Crystal, System, Theory, Remark, Shortest bond from adsorbate N to surface Ti [Å]
"atomic N adsorbed on TiN(111), with a full layer of F in the places of the next N", adsorbate density 1.08 nm^-2, r²SCAN+rVV10, an idealized termination; a bond of the surface opens, 1.74